crystal; space group; system; method; remark; result
amorphous phase of In-Ga-Zn-O with 2:1:1 cation stoichiometry; -; "metal with a share of the trapped electrons at interstitial H (charge -1; with two electrons trapped on metals)"; LAK ΔSCF on r²SCAN geometries; "not checked against measurements; a learned potential made the glass; some sites may ionize in a larger cell; some sites aren't minima in HSE06; most sites include a lasting rearrangement of the glass; most sites are probably less stable than at charge +1"; scatter (1σ) of the core-level Ga 2p binding-energy shift (over 5 sites where that is Ga) 0.28 eV
cobalt interstitial in amorphous CaMgSi2O6; -; charge +2, mean over cells; r²SCAN; "not checked against measurements; a learned potential made the glass"; barrier to migrate 10 Å from its lowest site 2.23 eV
La-substituted polar orthorhombic ZrO2 with La on 6.25% of cation sites and 1.56% of the O sites vacant to compensate it; -; (001) film at +3% biaxial strain, one quasi-random Zr30La2O63 cell; LDA; not checked against measurements; "mean static permittivity (at fixed strain) 29.3; static permittivity normal to the film (at fixed strain) 30.5; mean optical permittivity 5.43; static permittivity along the long axis a (at fixed strain) 24.0; static permittivity along b (at fixed strain) 33.3; static permittivity along the polar axis c (at fixed strain) 30.5"
the product complex of the gas-phase ligand exchange NbF5 + Si2H6 → NbHF4 + SiH3SiH2F; -; singlet; ωB97X-D3(BJ); -; "entropy at 298 K and 1 bar relative to the separated reactants -140.1 J/(mol K); total Hirshfeld charge on the first reactant's atoms -0.11 e"
Sr-substituted m-phase Hf0.5Zr0.5O2 (P21/c) with a Sr cation fraction of 3.12% and a compensating O-vacancy fraction of 1.56%; -; clamped to the polar phase's (001) plane at -2% biaxial strain, in its own lowest orientation, one quasi-random Zr16Hf15SrO63 cell; r²SCAN+rVV10; not checked against measurements; calculated band gap (counting any defect levels) 4.3 eV
surface reaction Mo(NH2)F(ads) → Mo(HF)(NH)(ads) on Mo/N-terminated β-Mo2N(001); -; -; optB88-vdW//rev-vdW-DF2; the same calculation in rev-vdW-DF2 missed its lab check; activation barrier from the adsorbed reactant 2.51 eV
Cu; Fm-3m; Nb replacing Cu at the peak of the γ-surface path for a 1/2[1-10] displacement on (110); PBEsol on r²SCAN geometries; "not checked against measurements; the reference site may not be converged"; "segregation energy (on the site nearest the fault plane, negative if bound) -0.049 eV; segregation energy (on the lowest site near the fault, negative if bound) -0.159 eV"
CH2NH* → CH2* + NH* on Si-terminated Mo3Si(110); -; -; optB88-vdW//rev-vdW-DF2; not checked against measurements; reaction energy (each species adsorbed separately) -0.24 eV
Ti(HN(CH3)2)(N(CH3)2)(NH2) adsorbed on N/Ti-terminated TiN(100); -; -; rev-vdW-DF2; -; "net Bader charge on the adsorbate 0.10 e; work function change on adsorption (one adsorbate per 1.07 nm²) -0.98 eV; highest harmonic wavenumber of the adsorbate 3431 cm-1"
bulk crystalline YF3; Pnma; etch reaction YF3(s) + Hhfac(g) → YF2(hfac)(g) + HF(g); HSE06-D3(BJ)//r²SCAN+rVV10; only r2SCAN+rVV10 has a lab check's verdict; overall reaction energy per atom removed 3.67 eV
perovskite SrTiO3 with 1 Hf for Ti in 4 formula units; -; (001) film at 0% biaxial strain, space group P1, pseudocubic axes a ≤ b; PBEsol on r²SCAN+rVV10 geometries; "not checked against measurements; for one orientation of the dopants"; "mean Born effective charge of Ti along a 6.55 e; mean Born effective charge of Ti along b 6.57 e; mean Born effective charge of Ti along c 6.33 e; mean Born effective charge of O along a -3.01 e; mean Born effective charge of O along b -3.01 e; mean Born effective charge of O along c -2.99 e"
wurtzite Ga0.75Sc0.25N with 16.7% Al on the cation sublattice; -; stress-free, one quasi-random Ga28Sc12Al8N48 cell; HSE06; not checked against measurements; "static permittivity perpendicular to c (at fixed strain) 9.79; static permittivity along c (at fixed strain) 12.06"
dissociation of Al(CH3)3* into Al(CH3)2* and CH3* on the Rh(111) surface precovered with CH3 at 3.0 nm⁻²; -; 1.01 nm² cell; optB88-vdW//rev-vdW-DF2; "the same calculation in rev-vdW-DF2 missed its lab check on clean surfaces' barriers; the layer rearranges into a higher form than its reference, and a lower one may exist; the search may have missed a lower arrangement of the layer; only an estimate, as no saddle converged"; "activation barrier from the adsorbed reactant 0.03 eV; energy of the transition state relative to the gas-phase reactant -2.28 eV; energy of the transition state less that on the clean surface, both relative to the gas -0.13 eV"
surface reaction cyclo[CH(SiI2)CHCHCHCH]* → (C5H5)* + SiI2* over the Co/Si-terminated (100) plane of CoSi; -; -; r²SCAN+rVV10//rev-vdW-DF2; "not checked against measurements; a bond is so stretched that an adsorbate may be little more than its pieces; the slab's lower magnetic state isn't used"; reaction energy (each species adsorbed separately) 0.16 eV
the aqueous conversion of [Ce(OH)3(H2O)4]⁺ (pentagonal bipyramidal, singlet) to [Ce(OH)3(H2O)3]⁺ (octahedral, singlet); -; balanced by liquid water; PBE0-D3(BJ)/SMD//B3LYP-D4 with no outer waters; not checked against measurements; standard Gibbs energy change at 25 °C -6.0 kJ/mol
monoclinic HfO2; P21/c; As on O's site, on the O site with 4 Hf neighbours at a mean 2.20 Å, net spin 1 μB at charge +4 and 0 μB at charge +3; HSE06; "it has rearranged away from the named sites; one charge is never the lowest (negative U); an unsure charge correction"; "mass-weighted displacement ΔQ between the charge states (+4/+3) 2.47 amu^½ Å; largest displacement of an atom between the charge states (+4/+3) 0.10 Å"